DFT results

Compound, Symmetry, Case, Functional, Remark, Result
SnSi2Ge3, P3m1, "neutral Ge-on-Si antisite (site 1 of 2), 24-atom cell", optB88-vdW, -, D(E) averaged from about 0.4 eV below to about 0.4 eV above EF 0.084 states/eV per atom
W2NbCN2, #187, "neutral W_Nb, 24-atom cell", PBE+rVV10L, -, D(E) averaged from about 0.4 eV below to about 0.4 eV above EF 0.319 states/eV per atom
Pt3SSe5, #146, "Bi_Se (site 2 of 3), 5% Bi", r²SCAN+D3(BJ), -, D(E) averaged from about 0.4 eV below to about 0.4 eV above EF 0.173 states/eV per atom
NiCoFe2B4, #6, "Cu_Fe (site 1 of 2), 12.5% Cu", RPBE, -, D(E) averaged from about 0.4 eV below to about 0.4 eV above EF 0.458 states/eV per atom; degree of spin polarisation around EF -8.20 %; net μ_spin per cell 1.212 μB; maximum spin magnetic moment on a single atom 0.678 μB
GeIn2Te4, #160, "Br_Te (next to 3 Ge and 3 In), 6.25% Br", rev-vdW-DF2, "doubtful: the average over energy may be far from the value at the Fermi level itself, and can even change the other way", D(E) averaged from about 0.4 eV below to about 0.4 eV above EF 0.294 states/eV per atom
Ni3PtCo2Si6, #6, -, GGA-PBE, -, D(E) averaged from about 0.4 eV below to about 0.4 eV above EF 0.284 states/eV per atom
Ti2Te2P, -, two-dimensional structure, GGA-PBEsol, -, D(E) averaged from about 0.4 eV below to about 0.4 eV above EF 0.476 states/eV per atom
TaWMo2Si8, Pmmm, -, r²SCAN+rVV10, -, D(E) averaged from about 0.4 eV below to about 0.4 eV above EF 0.200 states/eV per atom
B4N3P, #8, -, LAK, -, D(E) averaged from about 0.4 eV below to about 0.4 eV above EF 0.148 states/eV per atom
B2 IrAl, Pm-3m, "Ge substituting for Al, 12.5% Ge", r²SCAN, doubtful, D(E) averaged from about 0.4 eV below to about 0.4 eV above EF 0.403 states/eV per atom
CuNb, #194, "Ta_Nb, 1 in 16", GGA-PBE, -, D(E) averaged from about 0.4 eV below to about 0.4 eV above EF 0.831 states/eV per atom
ZrTe, P-6m2, "neutral Te-on-Zr antisite, 36-atom cell", GGA-PBEsol, -, D(E) averaged from about 0.4 eV below to about 0.4 eV above EF 0.354 states/eV per atom
GaAl3As4, P-3m1, "Ge substituting for Al (site 2 of 2), 1 in 12", LDA, -, D(E) averaged from about 0.4 eV below to about 0.4 eV above EF 0.323 states/eV per atom
NiAl7, I4/mmm, -, GGA-PBE, -, D(E) averaged from about 0.4 eV below to about 0.4 eV above EF 0.347 states/eV per atom
rock salt TiN, #225, "neutral V_N, 32-atom cell", revPBE, -, D(E) averaged from about 0.4 eV below to about 0.4 eV above EF 0.410 states/eV per atom
AlB4N3P2, #8, "neutral V_N (site 2 of 3), 30-atom cell", GGA-PBEsol, -, D(E) averaged from about 0.4 eV below to about 0.4 eV above EF 0.134 states/eV per atom
Hf5CN4, #71, -, LAK, -, D(E) averaged from about 0.4 eV below to about 0.4 eV above EF 0.258 states/eV per atom
Pt3PdSi4, Pm, -, GGA-PBEsol, -, D(E) averaged from about 0.4 eV below to about 0.4 eV above EF 0.249 states/eV per atom
RhB, P63/mmc, "neutral B vacancy, 32-atom cell", GGA-PBEsol, -, D(E) averaged from about 0.4 eV below to about 0.4 eV above EF 0.209 states/eV per atom
CoTiGe2Si2, #160, "neutral Ti_i, 24-atom cell", MS2, -, D(E) averaged from about 0.4 eV below to about 0.4 eV above EF 0.442 states/eV per atom
orthorhombic RuZrP, -, "As_P, 25% As", GGA-PBE, -, D(E) averaged from about 0.4 eV below to about 0.4 eV above EF 0.560 states/eV per atom
ordered PtS1.5Te0.5, #156, "N_S (site 2 of 3), 1 in 12", vdW-DF-C09, -, D(E) averaged from about 0.4 eV below to about 0.4 eV above EF 0.280 states/eV per atom
SnZrSe4, #10, "In_Sn, under -3% of biaxial strain in the (100) plane ({0001} on the underlying hexagonal axes), 1 in 4", PBE+D3(BJ), doubtful, D(E) averaged from about 0.4 eV below to about 0.4 eV above EF 0.284 states/eV per atom
L12 Pb3Na, -, "In_Pb, 16.7% In", r²SCAN, -, D(E) averaged from about 0.4 eV below to about 0.4 eV above EF 0.428 states/eV per atom
AlGaNAs, #6, "S_As (next to 3 Al and 1 Ga), 12.5% S", GGA-PBEsol, -, D(E) averaged from about 0.4 eV below to about 0.4 eV above EF 0.080 states/eV per atom
Ni2ZnGe, Fm-3m, "neutral Zn vacancy, 32-atom cell", revPBE, -, D(E) averaged from about 0.4 eV below to about 0.4 eV above EF 0.537 states/eV per atom
IrO2, #136, "neutral V_O, 24-atom cell", GGA-PBEsol, -, D(E) averaged from about 0.4 eV below to about 0.4 eV above EF 0.490 states/eV per atom
GeGaSbTe4, -, two-dimensional structure, GGA-PBE, -, D(E) averaged from about 0.4 eV below to about 0.4 eV above EF 0.412 states/eV per atom
ZnFeNa2As2, #115, "neutral V_Fe, 24-atom cell", GGA-PBEsol, not the ground state, D(E) averaged from about 0.4 eV below to about 0.4 eV above EF 0.521 states/eV per atom; degree of spin polarisation around EF -47.51 %; net μ_spin per cell 9.514 μB; maximum spin magnetic moment on a single atom 2.660 μB
Ti3V2Si3, P63/mcm, "Mn substituting for V, 1 in 8", LDA, -, D(E) averaged from about 0.4 eV below to about 0.4 eV above EF 0.702 states/eV per atom
SnGe5Si2, P3m1, "As substituting for Sn, 1 in 4", GFN1-xTB (tight binding), -, D(E) averaged from about 0.4 eV below to about 0.4 eV above EF 0.200 states/eV per atom
AgLi2P, #194, -, optB88-vdW, -, D(E) averaged from about 0.4 eV below to about 0.4 eV above EF 0.054 states/eV per atom